Computed values

Task: estimate the DD-r2SCAN result for the (O_C + S_C) complex in 4H-SiC (P63mc) (most stable configuration of each charge state) (remark: its two charges lie on unlike sites or axes; not checked against measurements).
Answer: (+1/0) charge transition level above the VBM 3.07 eV, pressure coefficient of the (+1/0) transition level relative to the valence band maximum 20 meV/GPa and pressure coefficient of the energy separation from the (+1/0) level up to the CBM -17 meV/GPa

Task: estimate the HSE06 result for S on As's site next to a vacancy of As in zinc-blende GaAs (F-43m) (net spin 1 μB at charge +1 and 0 μB at charge 0) (remark: one charge is never the lowest (negative U)).
Answer: (+1/0) charge transition level above the VBM 0.35 eV and (+1/0) charge transition level below the CBM 1.00 eV

Task: estimate the r2SCAN with HSE06 band edges result for O on P's site in InAlP2 (P-4m2) (remark: this method missed its lab check).
Answer: (+1/-1) charge transition level above the VBM 1.04 eV and (+1/-1) charge transition level below the CBM 1.22 eV

Q: What does DD-r2SCAN give for the (Pt_Si + Si_i) complex in Si (total spin moment of 1 μB in the +1 charge state and 0 μB in the 0 charge state) (remark: it has rearranged away from the named sites)?
A: The (+1/0) charge transition level above the VBM is 0.04 eV and the (+1/0) charge transition level below the CBM is 1.11 eV.

Task: estimate the G0W0@r2SCAN + r2SCAN relaxation energies result for the point defect Nb_C in Si2CN4 (Aea2) (remark: less sure for a partly filled d or f shell; an unsure finite-size correction; the carriers may be the host's own; a charge may not be stable; the host's gap may be too narrow; not converged with the cell's size; not checked against measurements).
Answer: (-2/-3) charge transition level above the VBM 5.13 eV

Task: estimate the DD-RSH-CAM result for the point defect Mg_Sn in SnZn2O4 (P4122) (remark: the carriers may be the host's own; a charge may not be stable; the host's gap may be too wide).
Answer: (+2/+1) charge transition level above the VBM 1.37 eV, (+2/+1) charge transition level below the CBM 3.41 eV, (+1/0) charge transition level above the VBM 2.27 eV and (+1/0) charge transition level below the CBM 2.51 eV

Q: What does DD-r2SCAN give for the (Be_Ga + Hf_Ga) complex in monoclinic Ga2O3 (most stable configuration of each charge state) (remark: its two charges lie on unlike sites or axes; not checked against measurements)?
A: The (+1/0) charge transition level above the VBM is 1.52 eV, the pressure coefficient of the (+1/0) transition level relative to the valence band maximum is -15 meV/GPa and the pressure coefficient of the energy separation from the (+1/0) level up to the CBM is 60 meV/GPa.

Q: What does DD-r2SCAN give for P on Ge's site next to a vacancy of Ge in diamond-cubic Ge (Fd-3m) (net spin 1 μB at charge -2 and 0 μB at charge -3) (remark: less sure for a partly filled level)?
A: The (-2/-3) charge transition level above the VBM is 0.58 eV and the (-2/-3) charge transition level below the CBM is 0.12 eV.